Simulation summary

| formula | symmetry | case | method | remark | surface energy per unit area [J/m2] | observed |
|---|---|---|---|---|---|---|
| 4H-Ge | P63/mmc | (10-12) surface | DFT-r2SCAN | may be polar | 1.2 | Ge (Fd-3m): surface energy 1.06 J/m² ({111} implied) |